Calculated properties

We ran DFT (r2SCAN) on CaLaAg3 [Cmcm] and found that its unscreened Drude plasma energy is 3.71 eV, its lowest unscreened intraband plasma energy over electric-field directions is 3.42 eV, its position of the lowest plasmon resonance is 10.05 eV, its −ε<sub>1</sub>/ε<sub>2</sub> at 633 nm is 1.1, its solar absorptivity of the opaque material is 30 % and its luminous transmittance T<sub>lum</sub> for a 10 nm thin film is 44 %.

We ran DFT (r2SCAN) on Fe<sub>3</sub>InSn<sub>5</sub> [P6/mmm] and found that its unscreened Drude plasma energy is 4.29 eV, its lowest unscreened intraband plasma energy over electric-field directions is 4.11 eV, its position of the lowest plasmon resonance is 13.96 eV, its −ε<sub>1</sub>/ε<sub>2</sub> at 633 nm is 0.12, its solar absorptivity of the opaque material is 35 % and its luminous transmittance T<sub>lum</sub> for a 10 nm thin film is 15 %.

When Au<sub>5</sub>Zn<sub>7</sub> [C2/m] is calculated with DFT (r2SCAN), the unscreened Drude plasma energy is 6.71 eV, the lowest unscreened intraband plasma energy over electric-field directions is 5.17 eV, the position of the lowest plasmon resonance is 11.73 eV, the −ε<sub>1</sub>/ε<sub>2</sub> at 633 nm is 1.2, the solar absorptivity of the opaque material is 22 % and the luminous transmittance T<sub>lum</sub> for a 10 nm thin film is 23 %.

We ran DFT (r2SCAN) on La<sub>2</sub>P<sub>3</sub>Pd<sub>4</sub>Sn [P-4m2] and found that its unscreened Drude plasma energy is 2.98 eV, its lowest unscreened intraband plasma energy over electric-field directions is 1.76 eV, its position of the lowest plasmon resonance is 13.80 eV, its solar absorptivity of the opaque material is 49 %, its luminous transmittance T<sub>lum</sub> for a 10 nm thin film is 29 % and its spectral width of the indefinite-permittivity range is 0.00 eV.

When Co<sub>2</sub>CrMn [P4/mmm] is calculated with DFT (r2SCAN), the unscreened Drude plasma energy is 4.12 eV, the lowest unscreened intraband plasma energy over electric-field directions is 4.02 eV, the position of the lowest plasmon resonance is 12.57 eV, the solar absorptivity of the opaque material is 41 %, the luminous transmittance T<sub>lum</sub> for a 10 nm thin film is 10 % and the spectral width of the indefinite-permittivity range is 0.00 eV.

When HfIr<sub>2</sub>LaSc [I-4m2] is calculated with DFT (r2SCAN), the unscreened Drude plasma energy is 2.79 eV, the lowest unscreened intraband plasma energy over electric-field directions is 2.47 eV, the position of the lowest plasmon resonance is 12.25 eV, the solar absorptivity of the opaque material is 45 %, the luminous transmittance T<sub>lum</sub> for a 10 nm thin film is 25 % and the spectral width of the indefinite-permittivity range is 0.00 eV.

We ran DFT (r2SCAN) on Al<sub>8</sub>Cu<sub>4</sub>Ho [I4/mmm] and found that its unscreened Drude plasma energy is 4.49 eV, its lowest unscreened intraband plasma energy over electric-field directions is 4.42 eV, its position of the lowest plasmon resonance is 16.37 eV, its −ε<sub>1</sub>/ε<sub>2</sub> at 633 nm is 0.10, its solar absorptivity of the opaque material is 32 % and its luminous transmittance T<sub>lum</sub> for a 10 nm thin film is 12 %.

We ran r2SCAN+rVV10 on Ag<sub>2</sub>Se<sub>4</sub>V [P-42m] and found that its unscreened Drude plasma energy is 2.20 eV, its lowest unscreened intraband plasma energy over electric-field directions is 2.08 eV, its position of the lowest plasmon resonance is 12.66 eV, its solar absorptivity of the opaque material is 72 %, its luminous transmittance T<sub>lum</sub> for a 10 nm thin film is 55 % and its spectral width of the indefinite-permittivity range is 0.00 eV.

We ran DFT (r2SCAN) on GaPtV [Cmmm] and found that its unscreened Drude plasma energy is 4.68 eV, its lowest unscreened intraband plasma energy over electric-field directions is 3.18 eV, its position of the lowest plasmon resonance is 17.72 eV, its solar absorptivity of the opaque material is 45 %, its luminous transmittance T<sub>lum</sub> for a 10 nm thin film is 22 % and its spectral width of the indefinite-permittivity range is 0.00 eV.

We ran DFT (r2SCAN) on Hf<sub>6</sub>Rh<sub>5</sub>Ru [Cmmm] and found that its unscreened Drude plasma energy is 5.60 eV, its lowest unscreened intraband plasma energy over electric-field directions is 4.96 eV, its position of the lowest plasmon resonance is 12.34 eV, its −ε<sub>1</sub>/ε<sub>2</sub> at 633 nm is 0.34, its solar absorptivity of the opaque material is 41 % and its luminous transmittance T<sub>lum</sub> for a 10 nm thin film is 47 %.

We ran DFT (r2SCAN) on Mg<sub>2</sub>Zn [Pnma] and found that its unscreened Drude plasma energy is 6.67 eV, its lowest unscreened intraband plasma energy over electric-field directions is 6.52 eV, its position of the lowest plasmon resonance is 11.61 eV, its −ε<sub>1</sub>/ε<sub>2</sub> at 633 nm is 1.6, its solar absorptivity of the opaque material is 16 % and its luminous transmittance T<sub>lum</sub> for a 10 nm thin film is 16 %.

We ran DFT (r2SCAN) on Ca2Rh5B4 [Fmmm] and found that its unscreened Drude plasma energy is 3.49 eV, its lowest unscreened intraband plasma energy over electric-field directions is 3.27 eV, its position of the lowest plasmon resonance is 14.63 eV, its −ε<sub>1</sub>/ε<sub>2</sub> at 633 nm is 0.08, its solar absorptivity of the opaque material is 48 % and its luminous transmittance T<sub>lum</sub> for a 10 nm thin film is 28 %.